First-principles data

rMS-RPBEl gives Zr3NbCN3 (Amm2) a N(E) within ~0.2 eV of E_F of 0.319 states/eV per atom.
GGA-PBEsol predicts that tetragonal CsCo2P2 (I4/mmm) (uniaxial [001] strain of +1.6%) has a N(E) within ~0.2 eV of E_F of 0.413 states/eV per atom, an E_strain of 1.090 meV atom⁻¹ and a longitudinal stress in uniaxial tension (+) or compression (−) of 1.205 GPa.
TM predicts that tetragonal ZrTiAg (I4mm) (uniaxial [100] strain of +2%) has a N(E) within ~0.2 eV of E_F of 0.596 states/eV per atom, a ⟨v_F⟩ of 3.413 10⁵ m/s, an E_strain of 2.163 meV atom⁻¹ and a longitudinal stress in uniaxial tension (+) or compression (−) of 2.003 GPa.
TM predicts that Fe2CuAl3 (P4/mmm) (-1.5% uniaxial strain along [110]) has a N(E) within ~0.2 eV of E_F of 0.764 states/eV per atom, a degree of spin polarisation around E_F of -19.20 % and a maximum atom-resolved spin moment of 0.123 μ_B.
r²SCAN gives orthorhombic Ta2WMoAs4 (Amm2) a N(E) within ~0.2 eV of E_F of 0.397 states/eV per atom.
SCAN+rVV10 gives rhombohedral Lu2AsTe (R3m) a N(E) within ~0.2 eV of E_F of 0.430 states/eV per atom and a ⟨v_F⟩ of 4.472 10⁵ m/s.
HSE12s predicts that tetragonal ZrMoRu (I4mm) (at the lattice parameters of ZrTaRu) has a N(E) within ~0.2 eV of E_F of 0.691 states/eV per atom and a ⟨v_F⟩ of 3.788 10⁵ m/s.
vdW-DF3-opt2 gives TaB2 (I41/amd) a N(E) within ~0.2 eV of E_F of 0.305 states/eV per atom.
HSE12s predicts that monoclinic Ge7C (Pm) has a N(E) within ~0.2 eV of E_F of 0.045 states/eV per atom, a modulus of rigidity (Hill average) of 65.23 GPa, an E_VRH of 156.5 GPa, a Poisson's ratio (Hill) of 0.200, an empirically predicted hardness H_V of 9.849 GPa and a polycrystalline P-wave velocity of 5.635 km s⁻¹.
r²SCAN gives tetragonal Pd5CdSe (P4/mmm) (at the lattice parameters of Pd5InSe) a N(E) within ~0.2 eV of E_F of 0.303 states/eV per atom.
HSEsol gives hexagonal MgAu5 (P-62m) a N(E) within ~0.2 eV of E_F of 0.227 states/eV per atom.
WC predicts that hexagonal Ca3NiAl3Si2 (P-62m) (remark: doubtful) has a N(E) within ~0.2 eV of E_F of 0.461 states/eV per atom.
DFT-LDA predicts that orthorhombic Ba2HfTiRh2P4 (C222) has a N(E) within ~0.2 eV of E_F of 0.413 states/eV per atom.
DFT-LDA gives TiHfZn4 (F-43m) a N(E) within ~0.2 eV of E_F of 0.941 states/eV per atom and a degree of spin polarisation around E_F of -28.57 %.
PBEsol+D3(BJ) gives BeCuGe2As4 (I-42m) a N(E) within ~0.2 eV of E_F of 0.380 states/eV per atom.
mBEEF predicts that α-tin (-1% (110) biaxial strain) has a N(E) within ~0.2 eV of E_F of 0.043 states/eV per atom, an E_strain of 2.697 meV atom⁻¹ and a mean in-plane normal stress in the tension-positive convention of -1.044 GPa.
GGA-PBEsol predicts that SrMg2ZnGa (I4mm) has a N(E) within ~0.2 eV of E_F of 0.650 states/eV per atom, an elastic stiffness c11 of 35.65 GPa, an elastic stiffness c12 of 50.37 GPa, an elastic stiffness c13 of 37.56 GPa, an elastic stiffness c33 of 55.52 GPa and an elastic stiffness c44 of 28.71 GPa.
rev-vdW-DF2 gives rhombohedral Rh2CoAl4 (R-3m) a N(E) within ~0.2 eV of E_F of 0.574 states/eV per atom.
DFT-LDA predicts that PbTe3 (P4/mmm) (on the lattice of SnTe3) (remark: doubtful) has a N(E) within ~0.2 eV of E_F of 0.433 states/eV per atom and a ⟨v_F⟩ of 10.40 10⁵ m/s.
AM05 gives AlB3PAs3 (Pm) a N(E) within ~0.2 eV of E_F of 0.056 states/eV per atom.
HSE gives trigonal V2Ru (P-3m1) a N(E) within ~0.2 eV of E_F of 0.306 states/eV per atom, a modulus of rigidity (Hill average) of 120.6 GPa, an E_VRH of 314.9 GPa, an elastic stiffness c11 of 420.6 GPa, an elastic stiffness c12 of 181.1 GPa and an elastic stiffness c13 of 208.2 GPa.
r2SCAN+rVV10 gives orthorhombic YGa (Cmcm) a N(E) within ~0.2 eV of E_F of 0.742 states/eV per atom.
HSEsol predicts that cubic Sc6Sn2C (Fm-3m) has a N(E) within ~0.2 eV of E_F of 0.819 states/eV per atom.
r2SCAN+D3(BJ)+SOC gives orthorhombic platinum digermanide (Pnnm) a N(E) within ~0.2 eV of E_F of 0.330 states/eV per atom.
GGA-PBEsol predicts that Ta2Nb3CN4 (P3m1) (on the lattice of Ta2W3CN4) has a N(E) within ~0.2 eV of E_F of 0.277 states/eV per atom.
MS1 gives tetragonal Ti2RuZn (P4/mmm) (uniaxial [001] strain of -1%) a N(E) within ~0.2 eV of E_F of 0.380 states/eV per atom, a ⟨v_F⟩ of 3.243 10⁵ m/s, an E_strain of 0.695 meV atom⁻¹ and a longitudinal stress in uniaxial tension (+) or compression (−) of -1.245 GPa.
HSE gives tetragonal CaCoRuGe2 (I-4m2) a N(E) within ~0.2 eV of E_F of 0.423 states/eV per atom.
HSE predicts that In3B2NP4 (R3m) has a N(E) within ~0.2 eV of E_F of 0.034 states/eV per atom.
GGA-PBEsol predicts that trigonal Al2C (P-3m1) (at the lattice parameters of Al2B) has a N(E) within ~0.2 eV of E_F of 0.398 states/eV per atom.
r²SCAN gives MgScS2 (R-3m) a N(E) within ~0.2 eV of E_F of 0.425 states/eV per atom, a ⟨v_F⟩ of 4.618 10⁵ m/s, an unscreened plasma energy averaged over polarisation directions of 4.021 eV, an ab-plane unscreened plasma frequency of 4.544 eV, a free-carrier plasma energy in the c direction of 2.684 eV and a bulk resistivity × MFP, directional mean of 15.82 10⁻¹⁶ Ω m².
HSE predicts that orthorhombic NbZr3Ga2 (Fmm2) (remark: doubtful: the average over energy may be far from the value at the Fermi level itself, and can even change the other way) has a N(E) within ~0.2 eV of E_F of 0.606 states/eV per atom.
HSE predicts that cubic CaYCuAl (F-43m) has a N(E) within ~0.2 eV of E_F of 0.461 states/eV per atom, a ⟨v_F⟩ of 5.970 10⁵ m/s, a modulus of rigidity (Hill average) of 28.21 GPa, an E_VRH of 71.68 GPa, an elastic stiffness c11 of 70.87 GPa and an elastic stiffness c12 of 42.65 GPa.